Computed values

NiCu11Sn4 (space group Pmm2), neutral Sn-on-Cu antisite (site 2 of 6), 32-atom cell, from the pure elements
functional: r²SCAN
remark: doubtful
ΔE_f: 1.4 eV

Ag14InSn (space group P4/mmm, no. 123), neutral O_i defect, 32-atom cell, from the pure elements
functional: DFT-LDA
remark: doubtful: it includes the strain energy of another functional's geometry
ΔE_f: -0.7 eV

Hf3MoC2Si2 (space group P3m1, no. 156), neutral Mo_Hf defect (site 3 of 3), 32-atom cell, from the pure elements
functional: r2SCAN+SOC
ΔE_f: 1.6 eV

RbCaH6N3 (space group C2/c), neutral N vacancy (4-fold site), 44-atom cell, from the pure elements
functional: r²SCAN
remark: doubtful: it includes the strain energy of another functional's geometry
ΔE_f: 2.9 eV

Sc5Al3 (space group P4/mmm, no. 123), neutral He_i defect, 32-atom cell, Sc-rich
functional: r²SCAN
ΔE_f: 1.8 eV

VCuAl (space group I4mm, no. 107), neutral vanadium antisite on the aluminum site, 27-atom cell, from the pure elements
functional: r²SCAN
ΔE_f: 0.9 eV

Mg5Y3 (space group Cmmm, no. 65), neutral Mg_i defect, 32-atom cell, Y-rich
functional: MACE-MPA-0 (machine-learned potential)
ΔE_f: 1.9 eV

MnPdP (space group P-62m, no. 189), neutral Vac_Mn defect, 27-atom cell, from the pure elements
functional: SevenNet-l3i5 (machine-learned potential)
ΔE_f: 0.0 eV

In3GaAs4 (space group P3m1), neutral Ga-on-In antisite (site 2 of 3), 32-atom cell, from the pure elements
functional: PET-OMAD-S (machine-learned potential)
ΔE_f: -0.2 eV

TaVPt6 (space group P4/mmm), neutral V-on-Ta antisite, 32-atom cell, from the pure elements
functional: MACE-MPA-0 (machine-learned potential)
ΔE_f: 0.7 eV

Mo5Cr3N8 (space group Pmm2, no. 25), neutral Vac_Mo defect (site 3 of 4), 32-atom cell, from the pure elements
functional: r²SCAN
remark: doubtful: the cells may be in different spin or electronic states, so their differences needn't come from the stated change
ΔE_f: 1.1 eV

SrAl2Te4 (space group I422, no. 97), neutral Vac_Al defect, 28-atom cell, from the pure elements
functional: vdW-DF-C09
remark: doubtful: it includes the strain energy of another functional's geometry
ΔE_f: 3.1 eV

Y2NiGe3 (space group P6/mmm, no. 191), neutral Vac_Ge defect, 24-atom cell, from the pure elements
functional: r²SCAN
ΔE_f: 1.9 eV

Ga4BAs5 (space group R3m, no. 160), neutral Ga_B defect, 70-atom cell, from the pure elements
functional: GGA-PBEsol
ΔE_f: -2.1 eV

TaMo (space group P4mm, no. 99), neutral Vac_Ta defect (next to 8 Mo), 24-atom cell, Ta-rich
functional: HSE
remark: doubtful: it includes the strain energy of another functional's geometry
ΔE_f: 5.6 eV

H6Cu3ZnO6Cl2 (space group P-3m1), neutral Zn-on-Cu antisite, 36-atom cell, from the pure elements
functional: r²SCAN
ΔE_f: -1.7 eV

SnGeSi2O8 (space group P2/m), neutral O vacancy (next to 2 Si), 48-atom cell, from the pure elements
functional: r2SCAN+rVV10
ΔE_f: 4.6 eV

ordered GaTe0.5S0.5, neutral S_Te defect in a sheet, 32-atom cell, from the pure elements
functional: SevenNet-0 (machine-learned potential)
ΔE_f: -0.5 eV

La5YAs6 (space group C2/m, no. 12), neutral Vac_As defect (site 2 of 2), 36-atom cell, from the pure elements
functional: r²SCAN
ΔE_f: 3.7 eV

NbCrCo (space group Amm2, no. 38), neutral Nb_Co defect (next to 4 Co, 2 Cr and 6 Nb), 36-atom cell, from the pure elements
functional: r²SCAN
ΔE_f: 1.0 eV

Ba2Ca2PBiO (space group I4mm, no. 107), neutral Vac_Ba defect (14-fold site), 35-atom cell, from the pure elements
functional: r2SCAN+D3(BJ)-ATM
remark: doubtful: it includes the strain energy of another functional's geometry
ΔE_f: 4.3 eV

LiAgAl2Se4 (space group I-4, no. 82), neutral Vac_Al defect (site 2 of 2), 32-atom cell, from the pure elements
functional: r²SCAN
ΔE_f: 5.5 eV

ZrIn2Ga (space group I4/mmm, no. 139), neutral Vac_Ga defect, 36-atom cell, from the pure elements
functional: HSE
remark: doubtful: it includes the strain energy of another functional's geometry
ΔE_f: 2.2 eV

KSO4 (space group P-1), neutral O vacancy (site 1 of 4), 24-atom cell, from the pure elements
functional: r²SCAN
ΔE_f: -0.6 eV